Simulation summary

wurtzite-phase Ga₀.₆₇Sc₀.₃₃N (0001) layer between two grounded Si-terminated CoSi₂ (111) contacts, 8 cation planes thick, ordered alloy with zigzag chains of the rarer cation, fluorite-type CoSi2 strained to fit the film, abrupt single-domain model
functional: LDA on r2SCAN+rVV10 geometries
remark: the same calculation in HSE06 missed its lab check
n-type SBH (polarization away from the interface): 0.71 eV
n-type SBH (polarization into the interface): 1.26 eV
EF − EV at the interface that the polarisation points away from: 2.39 eV
Schottky barrier for holes ΦBp (P toward the contact): 1.85 eV

α-quartz silicon(IV) oxide (space group #154), Mg at the Si position neighboring Mg at the Si position, charge -1, spin 1/2, about C1 symmetry, nucleus: O with 1 O at 1.32 Å and 1 Si at 1.70 Å, 1.32 Å from the atom with the most spin
functional: HSE06 hybrid DFT
atomic p spin population ρp (PAW sphere): 0.211 electrons

HCOOH adsorbed on fluorinated bixbyite In₂O₃(111) with 3.4 bridging F per nm², coverage 0.56 per nm², intact
functional: ωB97M-V//r2SCAN+rVV10
remark: not checked against measurements; at best metastable, as a reacted form is lower in r2SCAN+rVV10; a bond of the surface opens
energy of adsorption, negative when adsorption is favorable: -1.29 eV

RuCl₂(CO)₃(a) → RuCl₂(CO)₂(a) + CO(a) on zinc-precovered ruthenium (0001) at 15.7 Zn nm⁻², 1.02 nm² cell
functional: harmonic transition-state theory on RPBE//rev-vdW-DF2
remark: it may split as it lands; may be too fast, as any rise to the separated fragments isn't counted
200 °C forward rate constant, log10(k/s⁻¹): -1.9
300 °C forward rate constant, log10(k/s⁻¹): 0.7
400 °C forward rate constant, log10(k/s⁻¹): 2.6

sp²-hybridized amorphous BN, reaction B-N + HCl → B-Cl + H-N of one molecule with one B-N bond, at one 1.45 Å bond picked for a low transition state, with the attacked B bonded to 3 N, and the leaving N to 3 B at angles of 112° and 115° to the bond
functional: PBE0-D3(BJ) on r2SCAN+rVV10 geometries
remark: the glass is a bond-switching model; the molecule falls apart with next to no barrier; the attacked bond doesn't fully break
theoretical supercell band gap at Γ in the product state: 4.03 eV

wurtzite gallium mononitride (space group #186), Sc at the Ga position neighboring a Ga-site vacancy, charge 0, spin 3/2, about Cs symmetry, nucleus: N with 3 Ga at 1.94 to 1.95 Å, 3.61 Å from the atom with the most spin
functional: r2SCAN on HSE06 geometries
¹⁴N nuclear quadrupole coupling constant: 3.53 MHz
N↑ − N↓ in the atom's Voronoi cell: 0.771 electrons

a-InGaZnO (In:Ga:Zn = 1:4:1), O atom (bonded to 1 In and 2 Ga at 1.85 to 2.09 Å), defect-free, quenched sample 3
functional: r2SCAN with semicore states
remark: such values missed their lab check; a learned potential made the glass
nuclear quadrupole coupling constant C_Q of ¹⁷O: 5.59 MHz

reaction Si2Cl6* → 2 SiCl3* on Si-terminated CoSi2(111) precovered with 1.3 iPr-amd per nm², 1.49 nm² cell, iPr-amd: N,N'-diisopropylacetamidinate
functional: optB88-vdW//rev-vdW-DF2
remark: the same calculation in rev-vdW-DF2 missed its lab check on clean surfaces' barriers; only an estimate, as no saddle converged
forward activation barrier from the adsorbed reactant: 1.94 eV
ETS relative to the gas-phase reactant: 1.18 eV

individual Mo atom on an uncovered GaAs(110) substrate, including any reaction with the surface
functional: DFT (PBEsol)
remark: the same calculation in r2SCAN+rVV10 missed its lab check; may include a change of the surface itself; an atom lies within the surface; it reacts with the surface, and a lower structure may well be missing
adsorption energy relative to the isolated gas-phase atom (positive = exothermic): 4.51 eV

a 6-atom Fe cluster on monolayer 1T-HfS2, unreacted with the surface
functional: HSE06+D3(BJ)//r2SCAN+rVV10
remark: the same calculation in r2SCAN+rVV10 missed its lab check; rests on an intact structure that is metastable against reacting with the surface; its magnetic state differs between methods; the flat form isn't level
energy difference between heaped or upright and flat-lying structures (former minus latter): -0.34 eV

initially bare TiN(100) with 11.2 O_N substitutions per nm², recoil ejection of Ti from the surface, kick along the outward normal to the Ti atom, which has 5 Ti-O bonds to the surface and lies 0.88 Å below the highest atom, 0.71 nm² cell at 0 K, one trajectory after a recoil of 5.955 eV
functional: r2SCAN molecular dynamics
attractive force drawing Ti back to the surface after 10.56 fs: 1.78 eV/Å
attractive force drawing Ti back to the surface after 22.78 fs: 1.99 eV/Å
attractive force drawing Ti back to the surface after 36.54 fs: 2.19 eV/Å
attractive force drawing Ti back to the surface after 49.93 fs: 1.57 eV/Å
attractive force drawing Ti back to the surface after 69.58 fs: 1.23 eV/Å
attractive force drawing Ti back to the surface after 92.04 fs: 0.80 eV/Å

hafnium diboride (space group #191), Ir impurity, rich limits set by the pure elements or spontaneous vacancies, ignoring other compounds
functional: RPBE on r2SCAN geometries
remark: not checked against measurements; may not be converged with the cell's size; this route is in doubt
equilibrium interstitial diffusion activation energy Q in the Hf-rich limit, measured from its lowest-energy site: 9.10 eV
equilibrium interstitial diffusion activation energy Q in the B-rich limit, measured from its lowest-energy site: 9.95 eV